First-principles data

Q: What does r²SCAN+U give for Mg2MnF6 in P42/mnm?
A: The formation energy from the elements is -3.54 eV atom⁻¹.

Task: estimate the r²SCAN+U+rVV10 result for Ti₂SnO₆ in #136.
Answer: formation energy from the elements -2.84 eV atom⁻¹

Q: What does r²SCAN+U give for K₃Mn₂F₇ in #139?
A: The formation energy from the elements is -3.02 eV atom⁻¹.

Q: What does DFT-r2SCAN give for rock-salt YP in Fm-3m?
A: The formation energy from the elements is -1.87 eV atom⁻¹.
Measurements on it find a formation enthalpy of -73.7 kcal/mol (NaCl type).

Task: estimate the r²SCAN+rVV10 result for As2Te2S in R-3m.
Answer: formation energy from the elements -0.04 eV atom⁻¹

Q: What does r²SCAN+rVV10 give for Ba₂GeTe₂Se₂ in #11?
A: The formation energy from the elements is -1.45 eV atom⁻¹.

Q: What does DFT-r2SCAN give for Ca₂PbSnTe₄ in #166?
A: The formation energy from the elements is -1.12 eV atom⁻¹.

Task: estimate the DFT-r2SCAN result for Ni₃B in #62.
Answer: formation energy from the elements -0.24 eV atom⁻¹
Measurements on it find a formation enthalpy of -88.9 kJ/mol (orthorhombic, 298 K).

Q: What does DFT-r2SCAN give for Pr₃Co₃Ga in #63 (NSP calculation)?
A: The formation energy from the elements is -0.03 eV atom⁻¹.

Task: estimate the DFT-r2SCAN result for fluorite-type PtGa2 in Fm-3m.
Answer: formation energy from the elements -0.63 eV atom⁻¹

Task: estimate the DFT-PBEsol result for TbZn in Pm-3m.
Answer: formation energy from the elements -0.34 eV atom⁻¹

Q: What does DFT-r2SCAN give for Th₂N₂Te in #139?
A: The formation energy from the elements is -2.08 eV atom⁻¹.

Q: What does DFT-r2SCAN give for MgNi₆As₄ in #187?
A: The formation energy from the elements is -0.31 eV atom⁻¹.

Task: estimate the r²SCAN+rVV10 result for Tl₂ThTe₃ in #12.
Answer: formation energy from the elements -0.93 eV atom⁻¹

Q: What does DFT-HSE06 give for YBiO₃ in #161?
A: The formation energy from the elements is -2.37 eV atom⁻¹.

Task: estimate the DFT-r2SCAN result for AgNiCo3O8 in R-3m.
Answer: formation energy from the elements -0.99 eV atom⁻¹

Q: What does DFT-r2SCAN give for HfTi₃N in #31?
A: The formation energy from the elements is -0.84 eV atom⁻¹.

Task: estimate the DFT-r2SCAN result for ZnAl₂GeN₄ in #31.
Answer: formation energy from the elements -0.99 eV atom⁻¹

Task: estimate the r²SCAN+U result for BaSm₂NiO₅ in #71.
Answer: formation energy from the elements -3.07 eV atom⁻¹

Task: estimate the DFT-r2SCAN result for Al2Te3 in Cc.
Answer: formation energy from the elements -0.55 eV atom⁻¹
As measured, Al2Te3 (phase not stated) has a formation enthalpy of -78 kcal/mol (298 K, combustion microbomb calorimetry).

Task: estimate the r²SCAN+rVV10 result for In₈BiAs₇ in #216.
Answer: formation energy from the elements -0.30 eV atom⁻¹

Task: estimate the r²SCAN+rVV10 result for BaSc₂Te₄ in #62.
Answer: formation energy from the elements -1.67 eV atom⁻¹

Task: estimate the DFT-r2SCAN result for TiV2 in I4/mmm.
Answer: formation energy from the elements -0.02 eV atom⁻¹

Q: What does DFT-r2SCAN give for Hf5Ge3B in P63/mcm?
A: The formation energy from the elements is -0.80 eV atom⁻¹.

Q: What does DFT-r2SCAN give for PdHg₄ in #229?
A: The formation energy from the elements is -0.13 eV atom⁻¹.

Q: What does DFT-r2SCAN give for V4SiSe4S4 in F-43m?
A: The formation energy from the elements is -0.99 eV atom⁻¹.

Task: estimate the DFT-r2SCAN result for Li₃CuV₄O₁₂ in #5.
Answer: formation energy from the elements -2.38 eV atom⁻¹

Task: estimate the DFT-r2SCAN result for BaCd in #63 (NSP calculation).
Answer: formation energy from the elements -0.32 eV atom⁻¹

Task: estimate the DFT-r2SCAN result for monoclinic InVO₄ in #12.
Answer: formation energy from the elements -2.27 eV atom⁻¹

Q: What does r²SCAN+rVV10 give for BeSnSb₂ in #122?
A: The formation energy from the elements is -0.03 eV atom⁻¹.

Task: estimate the DFT-r2SCAN result for HfWO₄ in #12.
Answer: formation energy from the elements -2.83 eV atom⁻¹

Task: estimate the DFT-r2SCAN result for TiNb₂C₃ in #71.
Answer: formation energy from the elements -0.78 eV atom⁻¹